Calculations on Cs2H6KN3 (space group Cm) with revTPSS (remark: doubtful: it includes the strain energy of another functional's geometry) yield a formation energy referenced to the Cm phases of CsH2N and KH2N of 3.140 meV per atom.